Simulation summary

Al$_3$As$_2$Sb in #156, applied [11-20]–[1-100] shear of +3%
functional: PBEsol
avg. NN distance r$_{NN}$: 2.489 Å
min. As–1NN distance: 2.461 Å
first-shell As bond distance (max.): 2.519 Å

Mn$_2$PBr in #160
functional: PBE
remark: not the ground state; doubtful
E$_f$: -0.07 eV atom⁻¹

HfV5N6 in P-6m2
functional: PET-OMat-S (machine-learned potential)
remark: without LO-TO splitting
highest-frequency Γ mode without LO–TO splitting: 683 cm^-1

Ga6AlP2As5 in Cm, -1% uniaxial strain along [100]
functional: PBEsol
theoretical band-gap energy: 0.71 eV